Calculated properties

Crystal & Space group & System & Method & Result \\
\hline
orthorhombic Bi$_{2}$Zr & Pnnm & - & r2SCAN+rVV10 & formation energy per atom -0.39 eV/atom \\
orthorhombic AuLa & Cmcm & - & r²SCAN & net spin moment 0.00 μ_B/atom \\
hexagonal BaSi$_{3}$O$_{4}$ (10$\bar{1}$0) & P$\bar{6}$2c & - & r²SCAN & E$_{vac}$ − E$_{VBM}$ 2.11 eV \\
Mn2Co3Si & P-3m1 & (01-12) surface, slab: large & RPBE & E$_{ad}$ of O using RPBE -0.927 eV \\
tetragonal Fe$_{4}$PrB$_{4}$ (210) & P4$_{2}$/n & - & r²SCAN & γ$_{surf}$ 2.11 J/m2 \\
monoclinic NbNiO$_{4}$ & C2/m & - & r²SCAN & formation energy per atom -2.08 eV/atom \\
monoclinic Sn$_{16}$In$_{31}$TaS$_{16}$ & P2 & spin polarization neglected & r2SCAN+rVV10 & formation energy per atom -0.25 eV/atom \\
ZnPbBiSb & R3m & (02-21) surface & r2SCAN+rVV10 & γ$_{surf}$ 0.51 J/m2 \\